Simulation summary

We ran r²SCAN on Sc$_8$CS$_3$ [R-3m] and found that its ħω_p (intraband, unscreened) is 2.02 eV, its lowest principal unscreened plasma frequency is 1.69 eV, its lowest-energy plasmon is 14.37 eV, its localized surface plasmon resonance quality factor −ε$_1$/ε$_2$ at 633 nm is 0.06, its solar energy absorption of an opaque layer is 50 % and its daylight transmittance of a 10 nm film is 41 %.
We ran r²SCAN on Rh2SiBi [Pmc21] and found that its reflectivity for light of wavelength 450 nm is 49 %, its reflectivity for light of wavelength 550 nm is 52 %, its reflectivity for light of wavelength 633 nm is 53 % and its reflectivity for light of wavelength 650 nm is 53 %.
When KBiIF$_3$ [C2/m] is calculated with r2SCAN shifted to the HSE06 gap, the refractive index in the long-wavelength limit is 1.93, the high-frequency dielectric constant ε$_∞$ is 3.72, the real refractive index (589 nm) is 2.00, the long-wavelength birefringence is 0.103, the Δn at 589 nm is 0.136 and the Abbe number (ν$_d$) is 17.
When Y$_2$InSn$_3$ [Cmmm] is calculated with r²SCAN, the imaginary part of the dielectric constant due to interband transitions at 3 eV is 15 and the imaginary part of the dielectric constant due to interband transitions at 5 eV is 7.6.
We ran r²SCAN on Rb$_2$PbW$_3$O$_{12}$ [R-3m] and found that its m*$_{DOS}$ (electrons) is 8.7 m0, its effective conduction band density of states (300 K) is 6.5e+20 per cm³, its splitting between the lowest and second-lowest conduction bands is 0.00 eV, its hole mass is 2.9 m0, its density of states effective mass of holes is 12 m0 and its N$_v$ at room temperature is 1e+21 per cm³.
We ran r²SCAN on NbRuPd$_2$ [Pmma] and found that its imaginary part of the dielectric constant due to interband transitions at 0.5 eV is 79, its imaginary part of the dielectric constant due to interband transitions at 0.75 eV is 65, its imaginary part of the dielectric constant due to interband transitions at 1 eV is 56, its imaginary part of the dielectric constant due to interband transitions at 1.25 eV is 49, its imaginary part of the dielectric constant due to interband transitions at 1.5 eV is 40 and its imaginary part of the dielectric constant due to interband transitions at 2 eV is 40.
When Nd3Ni6Si2 [Im-3m] is calculated with r²SCAN, the ratio of absorption cross-section to particle volume for a small sphere suspended in water at wavelengths of 400 to 700 nm is 16 μm²/μm³ and the ratio of absorption cross-section to particle volume for a small sphere suspended in water at wavelengths of 700 to 1350 nm is 3.1 μm²/μm³.
We ran r2SCAN shifted to the HSE06 gap on LiH$_2$C$_5$O$_4$ [P-1] and found that its direct absorption edge (α = 1 μm⁻¹) is 4.31 eV, its calculated absorption onset relative to the band gap is 0.07 eV, its direct absorption edge (α = 10 μm⁻¹) is 4.32 eV, its α at 589 nm (direct transitions only) is 0.00 per μm and its η$_{max}$ of an ideal 0.5 μm thick solar cell (direct transitions only) is 0.0 %.
When Li2BaMg(PO4)2 [P-3] is calculated with r²SCAN, the elastic stiffness constant C$_{11}$ is 188 GPa, the elastic stiffness constant C$_{12}$ is 58.8 GPa, the elastic stiffness constant C$_{13}$ is 54.6 GPa, the elastic stiffness constant C$_{33}$ is 144 GPa, the elastic stiffness constant C$_{44}$ is 61.3 GPa and the elastic stiffness constant C$_{14}$ is -2.6 GPa.
When PbPuF6 [R-3m] is calculated with r²SCAN, the magnetic moment per atom is 0.50 μB per atom.
We ran r2SCAN+rVV10 on CaHfSb [P4/nmm] and found that its ħω_p (intraband, unscreened) is 2.87 eV, its lowest principal unscreened plasma frequency is 0.85 eV, its lowest-energy plasmon is 14.85 eV, its interband absorption onset energy is 0.55 eV, its solar energy absorption of an opaque layer is 57 % and its daylight transmittance of a 10 nm film is 45 %.
We ran r²SCAN on CeHgF6 [Fm-3m] and found that its 2p orbital population per F atom (occupied states) is 5.5 and its fluorine 2p band centre (filled states only, valence band top at zero) is -2.03 eV.
When Na$_3$Mg$_2$NpSe$_6$ [C2/m] is calculated with HSE, the calculated band gap is 1.23 eV.
We ran r²SCAN on Ba$_2$MgAg [Cmcm] and found that its plasma energy ħω_p is 2.90 eV, its √⟨v_F²⟩ is 3.40 ×10⁵ m/s, its product of electrical resistivity ρ and carrier mean free path λ is 21.3 ×10⁻¹⁶ Ω m², its min. plasma freq. is 2.77 eV, its largest principal value of ω$_p$ is 2.99 eV and its ρλ product along the best axis is 20.3 ×10⁻¹⁶ Ω m².
We ran r2SCAN shifted to the HSE06 gap on Na$_3$MnTi$_2$S$_6$ [P-1] and found that its refractive index in the long-wavelength limit is 2.81, its high-frequency dielectric constant ε$_∞$ is 7.90, its real refractive index (589 nm) is 2.81, its long-wavelength birefringence is 0.656, its Δn at 589 nm is 0.335 and its direct absorption edge (α = 1 μm⁻¹) is 1.47 eV.
We ran r²SCAN on Mg$_3$Zn$_4$ [P6$_3$/m] and found that its imaginary part of the dielectric constant due to interband transitions at 0.5 eV is 156, its imaginary part of the dielectric constant due to interband transitions at 0.75 eV is 118, its imaginary part of the dielectric constant due to interband transitions at 1 eV is 80, its imaginary part of the dielectric constant due to interband transitions at 1.25 eV is 72, its imaginary part of the dielectric constant due to interband transitions at 1.5 eV is 53 and its imaginary part of the dielectric constant due to interband transitions at 2 eV is 22.